According to r2SCAN+rVV10//rev-vdW-DF2, Mo(CH3)F4 adsorbed on Mo(110) (remark: the same calculation in rev-vdW-DF2 missed its lab check; some starts fell apart, so it may be short-lived) has a formation energy (against Mo(s), CH4(g), HF(g) and H2(g)) of -3.85 eV.

According to LC-ωPBE-D3(BJ)/SMD//B3LYP-D4, the aqueous cleavage of the Ge-Ge bond of Ge(GeH3)2(OH)-GeH3 (a cluster model of germanium) by HF (3 further explicit waters, etchant at 1 mol/L, direct path with no adduct) (remark: this method missed its lab check; the change with temperature is unreliable; ωB97M-V's barriers for Ge and SiGe are far above those from measured etch rates) has a log10 of the Eyring rate per bond in s⁻¹ (80 °C, 1 mol/L of etchant) of -11.5.

At the r2SCAN+rVV10 level, Cl substituting for Co at the coincidence interface of Si-terminated CoSi2(111) with two sheets of graphene (one solute atom per 1.10 nm², matched at 3:7 surface cells, rotated by 10.9°, graphene strained by 0.1% and 0.1%) (remark: not checked against measurements; an idealized interface, with no sites tried inside the graphene) shows a free-surface segregation energy from a substitutional site in bulk CoSi2 (negative if bound) (solute on the CoSi2 fracture surface) of -3.94 eV.

According to harmonic transition-state theory on optB88-vdW//rev-vdW-DF2, the dissociation of adsorbed AlH(CH₃)F into adsorbed Al(CH₃)F and H on the Al/Ir-terminated IrAl(110) surface (remark: the same calculation in rev-vdW-DF2 missed its lab check on barriers; no saddle was found on the path) has a log10 of the backward rate constant in s⁻¹ (300 °C, per site at unit coverages) of 11.5 and a log10 of the reaction probability per collision from the gas (300 °C) of 0.0.

At the HSE06 hybrid DFT level, a Ge monovacancy next to a F interstitial in zinc-blende Si₀.₅Ge₀.₅ [F4̄3m] (an ordered alloy, charge -2, spin 1/2, about Cs symmetry, nucleus: Si with 4 Ge at 2.40 to 2.42 Å, 6.27 Å from the atom with the most spin, mean of 2 alike) (remark: the isotropic part lacks core polarization) shows a principal ²⁹Si hyperfine value (smallest in size) of -11.1 MHz, a principal ²⁹Si hyperfine value (middle in size) of -11.4 MHz and a principal ²⁹Si hyperfine value (largest in size) of -17.8 MHz.

At the DFT (PBEsol) level, Ta_Si in the TaN(001)/a-SiO₂/TaN(001) stack with 4.0 excess O per nm² (2.2 Å from the electrode's outer plane at interface 1, at a site bonded to 4 O, 8.0×10¹³ per cm²) (remark: one site in one model; the defect moves or rebonds away from this site; includes another atom's leaving its site; not checked against measurements) shows a formation energy at the electrode's Fermi level (against bcc Ta and Si) of -0.30 eV.

According to r2SCAN meta-GGA, an O atom (neighbours Ga at 1.89 Å (which has 4 O), In at 2.07 Å (5 O), In at 2.26 Å (4 O); 3.91 Å from the defect) at an O vacancy holding one H (charge 0; as H on metal; the missing O was bonded to 2 In and 2 Zn; nearest metals In at 2.1 Å, Zn at 2.4 Å, In at 2.4 Å, Zn at 2.6 Å and Ga at 4.1 Å) in low-density amorphous InGaZnO₄ (5.24 g/cm³) (remark: a learned potential made the glass; this form is never the stable one in HSE06) has a net s spin on the atom (in its PAW sphere) of 0.007 electrons and a net p spin on the atom (in its PAW sphere) of 0.058 electrons.

According to r2SCAN + T-matrix and Boltzmann transport, substitutional Zr on the Hf site in monoclinic hafnium(IV) oxide [P2₁/c] (neutral, 1e20 defects/cm³) (remark: this method missed its lab check; the host's anharmonic force constants fit less well than usual) has a mean phonon-defect scattering rate from the mass change alone (1.5 THz) of 0.27 ns⁻¹, a mean phonon-defect scattering rate from the mass change alone (2 THz) of 0.91 ns⁻¹, a mean phonon-defect scattering rate from the mass change alone (3 THz) of 6.3 ns⁻¹, a mean phonon-defect scattering rate from the mass change alone (4 THz) of 25 ns⁻¹, a mean phonon-defect scattering rate from the mass change alone (6 THz) of 38 ns⁻¹ and a mean phonon-defect scattering rate from the mass change alone (8 THz) of 50 ns⁻¹.

According to harmonic transition-state theory on r2SCAN+rVV10//rev-vdW-DF2, the reaction CCHCO* → CHC* + CO* on Ru(10-15) (remark: the same calculation in rev-vdW-DF2 missed its lab check on barriers) has a log10 of the forward rate constant in s⁻¹ (200 °C) of 11.3, a log10 of the forward rate constant in s⁻¹ (300 °C) of 11.7, a log10 of the forward rate constant in s⁻¹ (400 °C) of 12.1 and a log10 of the backward rate constant in s⁻¹ (300 °C, per site at unit coverages) of 0.4.

At the DFT (PBEsol) level, randomly placed Al vacancies in Ni2Al3 [P-3m1] (12.0 per 100 lattice sites, or 20% of the Al sites) (remark: the lattice partly rebuilt itself on relaxing; a cell changed shape, which a film might not allow) shows a density of 5.22 g/cm³ and a volume change from the perfect crystal with as many sites (uncertain by 0.5 points or more) of -13.9 %.

According to rev-vdW-DF2, the reaction C2H4* → CH2CH* + H* on Si-terminated tetragonal MoSi2(112) (remark: this method missed its lab check; the surface itself rearranges) has an activation barrier from the adsorbed reactant of 1.19 eV and an energy of the transition state relative to the gas-phase reactant of -0.12 eV.

According to B2GP-PLYP-D3(BJ)//ωB97X-D3(BJ), the gas-phase dissociative electron attachment e⁻ + NClBr → NBr⁻ (as loosely held pieces) + Cl (remark: not checked against measurements) has a thermochemical threshold energy at 0 K of 0.70 eV.

At the HSE06 hybrid DFT level, an oxygen divacancy in sinoite (disilicon dinitride oxide) (charge +1, spin 1/2, about Cs symmetry, nucleus: O with 2 Si at 1.63 to 1.64 Å, 3.68 Å from the atom with the most spin, mean of 2 alike) (remark: this charge is never the stable one) shows a principal ¹⁷O hyperfine value (smallest in size) of -2.67 MHz, a principal ¹⁷O hyperfine value (middle in size) of -2.74 MHz, a principal ¹⁷O hyperfine value (largest in size) of -3.99 MHz and a core-polarization part of the isotropic ¹⁷O hyperfine coupling of 0.25 MHz.

At the ωB97M-V//ωB97X-D3(BJ) level, gaseous CoF(CO)3 (name: tricarbonylfluorocobalt) (remark: not checked against measurements) shows an anion vertical detachment energy of 2.03 eV.

According to r2SCAN+rVV10, Mg-substituted polar orthorhombic ZrO₂ with Mg on 9.38% of cation sites and 4.69% of the O sites vacant to compensate it (stress-free, one quasi-random Zr29Mg3O61 cell, uniform polarization reversal with oxygen crossing the cation planes, through Pbcm) (remark: a more distorted form of the stress-free polar phase is lower) has a volume per cation site (at the transition state) of 33.04 Å³ and a calculated band gap (at the transition state) of 3.57 eV.

According to ωB97M-V//ωB97X-D3(BJ), gaseous SbFBr⁻ (singlet, anion of: bromofluoroantimony) (remark: a ground state's spin is unsure) has an electronic energy of the triplet relative to the singlet of 0.08 eV.